{"formula": "HfW3Se4Te4", "sg": "Pmm2, no. 25", "xc": "rVV10", "enthalpy of formation [eV atom⁻¹]": -0.33}
{"formula": "La3Ag2LiO6", "sg": "C2/m, no. 12", "xc": "mTASK", "calculated band-gap energy [eV]": 4.62}